{"formula": "TaW2MoN4", "sg": "P-3m1, #164", "case": "ε_biax = -1.6% in the (0001) plane", "xc": "DFT (r2SCAN)", "remark": "doubtful", "strain energy per atom [meV/atom]": 12.62}